Calculated properties

* amorphous InGaZnO4 of low density (5.24 g/cm³), O atom (bonded to 2 In and 2 Zn; to 1 In and 2 Zn without the defect; 3.17 Å from the defect) at an O vacancy (charge +2; the missing O was bonded to 3 In and 1 Zn; nearest metals In at 2.4 Å, In at 2.6 Å, Zn at 2.8 Å, In at 3.2 Å and Zn at 3.3 Å): r2SCAN (remark: not checked against measurements; a learned potential made the glass; includes a lasting rearrangement of the glass; without the cell's charged background, about 0.2 eV higher per unit of positive charge; with the core hole its sign may differ) O 1s BE shift (initial state only) vs. mean O BE of the defect-free film -0.83 eV, ΔEB(O 1s, initial state) with respect to the same site in the defect-free cell -0.33 eV